1. Zn₄HfSr (P6/mmm): r2SCAN meta-GGA 4d-projected local density of states at the Fermi level per eV per strontium atom 0.60, 5d-projected local density of states at the Fermi level per eV per hafnium atom 0.86, 3d-projected local density of states at the Fermi level per eV per zinc atom 0.010
2. RuZn (P4/nmm): r2SCAN meta-GGA 4d-projected local density of states at the Fermi level per eV per ruthenium atom 0.63, 3d-projected local density of states at the Fermi level per eV per zinc atom 0.004
3. LaNiRhGaP (P4/nmm): r2SCAN meta-GGA 5d-projected local density of states at the Fermi level per eV per lanthanum atom 0.62, 4f-projected local density of states at the Fermi level per eV per lanthanum atom 0.072, 3d-projected local density of states at the Fermi level per eV per nickel atom 0.49, 4d-projected local density of states at the Fermi level per eV per rhodium atom 0.76, 4s-projected local density of states at the Fermi level per eV per gallium atom 0.024, 4p-projected local density of states at the Fermi level per eV per gallium atom 0.36
4. Ni3Rh4Ir (C2/m): r2SCAN meta-GGA 3d-projected local density of states at the Fermi level per eV per nickel atom 1.06, 4d-projected local density of states at the Fermi level per eV per rhodium atom 1.08, 5d-projected local density of states at the Fermi level per eV per iridium atom 0.88
5. Y2Au4Zn5 (Fmmm): r2SCAN meta-GGA 4d-projected local density of states at the Fermi level per eV per yttrium atom 0.66, 5d-projected local density of states at the Fermi level per eV per gold atom 0.036, 3d-projected local density of states at the Fermi level per eV per zinc atom 0.005
6. Sr2Pd3PtAs4 (P-4m2): r2SCAN meta-GGA 4d-projected local density of states at the Fermi level per eV per strontium atom 0.35, 4d-projected local density of states at the Fermi level per eV per palladium atom 0.35, 5d-projected local density of states at the Fermi level per eV per platinum atom 0.54, 4s-projected local density of states at the Fermi level per eV per arsenic atom 0.049, 4p-projected local density of states at the Fermi level per eV per arsenic atom 0.52
7. Rh₃ZrMg₂ (P4/mmm): r2SCAN meta-GGA 4d-projected local density of states at the Fermi level per eV per zirconium atom 0.30, 4d-projected local density of states at the Fermi level per eV per rhodium atom 0.31
8. CrAs₂ (C2/m): r2SCAN meta-GGA 3d-projected local density of states at the Fermi level per eV per chromium atom 0.56, 4s-projected local density of states at the Fermi level per eV per arsenic atom 0.015, 4p-projected local density of states at the Fermi level per eV per arsenic atom 0.19
9. Ga₆Cu₅ (Immm): r2SCAN meta-GGA 3d-projected local density of states at the Fermi level per eV per copper atom 0.10, 4s-projected local density of states at the Fermi level per eV per gallium atom 0.14, 4p-projected local density of states at the Fermi level per eV per gallium atom 0.21
10. ordered HfGa₁.₅Al₀.₅ (Cmmm): r2SCAN meta-GGA 5d-projected local density of states at the Fermi level per eV per hafnium atom 0.51, 4s-projected local density of states at the Fermi level per eV per gallium atom 0.027, 4p-projected local density of states at the Fermi level per eV per gallium atom 0.13, 3p-projected local density of states at the Fermi level per eV per aluminum atom 0.15
11. AlPdTh (P-62m): r2SCAN meta-GGA 6d-projected local density of states at the Fermi level per eV per thorium atom 0.63, 5f-projected local density of states at the Fermi level per eV per thorium atom 0.17, 4d-projected local density of states at the Fermi level per eV per palladium atom 0.11, 3p-projected local density of states at the Fermi level per eV per aluminum atom 0.27
12. TiPd12Sn3 (P4/mmm): r2SCAN meta-GGA 3d-projected local density of states at the Fermi level per eV per titanium atom 0.52, 4d-projected local density of states at the Fermi level per eV per palladium atom 0.12, 5s-projected local density of states at the Fermi level per eV per tin atom 0.045, 5p-projected local density of states at the Fermi level per eV per tin atom 0.30
13. GaNi₃La (Imma): r2SCAN meta-GGA 5d-projected local density of states at the Fermi level per eV per lanthanum atom 0.49, 4f-projected local density of states at the Fermi level per eV per lanthanum atom 0.053, 3d-projected local density of states at the Fermi level per eV per nickel atom 0.43, 4s-projected local density of states at the Fermi level per eV per gallium atom 0.034, 4p-projected local density of states at the Fermi level per eV per gallium atom 0.45
14. Eu₃CeO₆ (R-3): r2SCAN meta-GGA 5d-projected local density of states at the Fermi level per eV per cerium atom 0.045, 4f-projected local density of states at the Fermi level per eV per cerium atom 0.23, 5d-projected local density of states at the Fermi level per eV per europium atom 0.034, 4f-projected local density of states at the Fermi level per eV per europium atom 3.46, 2p-projected local density of states at the Fermi level per eV per oxygen atom 0.078
15. PtTe2 (Pnma): r2SCAN+rVV10 5d-projected local density of states at the Fermi level per eV per platinum atom 0.30, 5s-projected local density of states at the Fermi level per eV per tellurium atom 0.035, 5p-projected local density of states at the Fermi level per eV per tellurium atom 0.34
16. InAgScY (F-43m): r2SCAN meta-GGA 4d-projected local density of states at the Fermi level per eV per yttrium atom 0.88, 3d-projected local density of states at the Fermi level per eV per scandium atom 1.19, 4d-projected local density of states at the Fermi level per eV per silver atom 0.063, 5s-projected local density of states at the Fermi level per eV per indium atom 0.006, 5p-projected local density of states at the Fermi level per eV per indium atom 0.11
17. Mn2Fe4GeSi (R-3m): r2SCAN meta-GGA 3d-projected local density of states at the Fermi level per eV per manganese atom 0.36, 3d-projected local density of states at the Fermi level per eV per iron atom 0.74, 4s-projected local density of states at the Fermi level per eV per germanium atom 0.008, 4p-projected local density of states at the Fermi level per eV per germanium atom 0.12, 3p-projected local density of states at the Fermi level per eV per silicon atom 0.11
18. GaRuU (P-62m): r2SCAN meta-GGA 6d-projected local density of states at the Fermi level per eV per uranium atom 0.54, 5f-projected local density of states at the Fermi level per eV per uranium atom 1.35, 4d-projected local density of states at the Fermi level per eV per ruthenium atom 0.41, 4s-projected local density of states at the Fermi level per eV per gallium atom 0.040, 4p-projected local density of states at the Fermi level per eV per gallium atom 0.36
19. InAgCa₂ (Pmma): r2SCAN meta-GGA 3d-projected local density of states at the Fermi level per eV per calcium atom 0.50, 4d-projected local density of states at the Fermi level per eV per silver atom 0.026, 5s-projected local density of states at the Fermi level per eV per indium atom 0.041, 5p-projected local density of states at the Fermi level per eV per indium atom 0.58
20. Ag₃F₅ (C2/m): r2SCAN meta-GGA 4d-projected local density of states at the Fermi level per eV per silver atom 0.48, 2p-projected local density of states at the Fermi level per eV per fluorine atom 0.14
21. Ga₂AgMg₃ (P4/mmm): r2SCAN meta-GGA 4d-projected local density of states at the Fermi level per eV per silver atom 0.030, 4s-projected local density of states at the Fermi level per eV per gallium atom 0.11, 4p-projected local density of states at the Fermi level per eV per gallium atom 0.43
22. PdLa₆Te₅ (C2/m): r2SCAN+rVV10 5d-projected local density of states at the Fermi level per eV per lanthanum atom 0.75, 4f-projected local density of states at the Fermi level per eV per lanthanum atom 0.094, 4d-projected local density of states at the Fermi level per eV per palladium atom 0.060, 5s-projected local density of states at the Fermi level per eV per tellurium atom 0.005, 5p-projected local density of states at the Fermi level per eV per tellurium atom 0.060
23. BiIn₃Mg₄ (Pmma): r2SCAN meta-GGA 5s-projected local density of states at the Fermi level per eV per indium atom 0.12, 5p-projected local density of states at the Fermi level per eV per indium atom 0.47, 6s-projected local density of states at the Fermi level per eV per bismuth atom 0.039, 6p-projected local density of states at the Fermi level per eV per bismuth atom 0.40
24. Rh₂Mg₃Sr₂ (C2/m): r2SCAN meta-GGA 4d-projected local density of states at the Fermi level per eV per strontium atom 0.56, 4d-projected local density of states at the Fermi level per eV per rhodium atom 0.46